Simulation summary

## a-Y2Si2O7, reaction Y-O + H2O → Y-OH + H-O of one molecule with one Y-O bond, at one 2.19 Å bond picked as typical, with the attacked Y bonded to 7 O, and the leaving O to 1 Si and 2 Y at angles of 108° and 141° to the bond, with the molecule beside it, before it reacts
r2SCAN+rVV10 results
remark: a learned potential made the glass; other bonds change too
Y(attacked)–O(leaving) distance: 2.20 Å
Y···O separation of the attacked centre and the guest molecule's O: 2.49 Å
O(molecule)–H(transferred) distance: 1.05 Å
leaving O–transferred H separation: 2.41 Å